r2SCAN gives TaIrPd2 (space group Amm2) an average Bader volume of Ta of 12.3 Å3, an average Bader volume of Pd of 15.2 Å3 and an average Bader volume of Ir of 17.6 Å3.
r2SCAN gives ZrNb2Al5 (space group I4/mmm) an average Bader volume of Zr of 16.7 Å3, an average Bader volume of Nb of 18.3 Å3 and an average Bader volume of Al of 16.5 Å3.
r2SCAN predicts that tetragonal Sr2In5Al3 (space group P-4m2) has an average Bader volume of Sr of 21.6 Å3, an average Bader volume of In of 30.8 Å3 and an average Bader volume of Al of 22.1 Å3.
r2SCAN+rVV10 gives triclinic C10H8O5 (space group P-1) an average Bader volume of C of 10.0 Å3, an average Bader volume of H of 3.8 Å3 and an average Bader volume of O of 16.9 Å3.
r2SCAN gives tetragonal La2TiIr3Ge4 (space group P-4m2) an average Bader volume of La of 20.7 Å3, an average Bader volume of Ti of 11.7 Å3, an average Bader volume of Ir of 23.6 Å3 and an average Bader volume of Ge of 17.0 Å3.
r2SCAN gives BaZn2AlSi (space group I4mm) an average Bader volume of Ba of 25.4 Å3, an average Bader volume of Zn of 19.7 Å3, an average Bader volume of Al of 16.0 Å3 and an average Bader volume of Si of 26.5 Å3.
r2SCAN+rVV10 predicts that FrRbSe2 (space group P-62m) has an average Bader volume of Fr of 45.7 Å3, an average Bader volume of Rb of 31.0 Å3 and an average Bader volume of Se of 42.5 Å3.
r2SCAN predicts that cubic Dy5Mg24 (space group I-43m) has an average Bader volume of Dy of 25.6 Å3 and an average Bader volume of Mg of 20.9 Å3.
r2SCAN predicts that tetragonal YZr2Ag (space group P4mm) has an average Bader volume of Y of 19.6 Å3, an average Bader volume of Zr of 23.8 Å3 and an average Bader volume of Ag of 26.6 Å3.
r2SCAN gives tetragonal PuPt2In7 (space group I4/mmm) an average Bader volume of Pu of 24.0 Å3, an average Bader volume of Pt of 25.5 Å3 and an average Bader volume of In of 23.0 Å3.
r2SCAN+rVV10 gives monoclinic CePtBr6 (space group C2/m) an average Bader volume of Ce of 19.0 Å3, an average Bader volume of Pt of 20.9 Å3 and an average Bader volume of Br of 36.1 Å3.
r2SCAN gives monoclinic Hf2ZnAl2 (space group C2/m) an average Bader volume of Hf of 17.0 Å3, an average Bader volume of Zn of 22.0 Å3 and an average Bader volume of Al of 16.7 Å3.
r2SCAN predicts that CaRu2GeAs (space group I4mm) has an average Bader volume of Ca of 13.5 Å3, an average Bader volume of Ru of 19.4 Å3, an average Bader volume of Ge of 17.9 Å3 and an average Bader volume of As of 19.7 Å3.
r2SCAN gives monoclinic ZrPdPt4 (space group C2/m) an average Bader volume of Zr of 11.6 Å3, an average Bader volume of Pd of 14.8 Å3 and an average Bader volume of Pt of 17.4 Å3.
r2SCAN gives monoclinic TlBeInF4 (space group P2_1/m) an average Bader volume of Tl of 29.0 Å3, an average Bader volume of Be of 1.3 Å3, an average Bader volume of In of 26.9 Å3 and an average Bader volume of F of 14.8 Å3.
r2SCAN+rVV10 gives monoclinic PtIn2I8 (space group C2/m) an average Bader volume of Pt of 24.3 Å3, an average Bader volume of In of 22.0 Å3 and an average Bader volume of I of 48.1 Å3.
r2SCAN gives tetragonal Fe4Ga (space group I4/m) an average Bader volume of Fe of 12.0 Å3 and an average Bader volume of Ga of 13.1 Å3.
r2SCAN+rVV10 predicts that monoclinic AsPSe4 (space group C2/c) has an average Bader volume of As of 22.9 Å3, an average Bader volume of P of 15.3 Å3 and an average Bader volume of Se of 34.5 Å3.
r2SCAN gives monoclinic Ti3V4Mo2 (space group C2/m) an average Bader volume of Ti of 11.8 Å3, an average Bader volume of V of 14.5 Å3 and an average Bader volume of Mo of 21.3 Å3.
r2SCAN predicts that tetragonal V3MnPd12 (space group P4/mmm) has an average Bader volume of V of 10.1 Å3, an average Bader volume of Mn of 11.1 Å3 and an average Bader volume of Pd of 16.1 Å3.
r2SCAN gives monoclinic Ag2Ga2Se3S (space group C2) an average Bader volume of Ag of 22.8 Å3, an average Bader volume of Ga of 14.1 Å3, an average Bader volume of Se of 30.4 Å3 and an average Bader volume of S of 26.2 Å3.
r2SCAN+rVV10 gives PdVTe6 (space group P-1) an average Bader volume of Pd of 18.8 Å3, an average Bader volume of V of 11.6 Å3 and an average Bader volume of Te of 31.1 Å3.
r2SCAN+U predicts that Sr5BiNi2O10 (space group I4/mmm) has an average Bader volume of Sr of 15.8 Å3, an average Bader volume of Bi of 20.5 Å3, an average Bader volume of Ni of 7.2 Å3 and an average Bader volume of O of 13.5 Å3.
r2SCAN+rVV10 gives monoclinic TlCaGeBr5 (space group C2/c) an average Bader volume of Tl of 32.9 Å3, an average Bader volume of Ca of 14.0 Å3, an average Bader volume of Ge of 20.2 Å3 and an average Bader volume of Br of 39.0 Å3.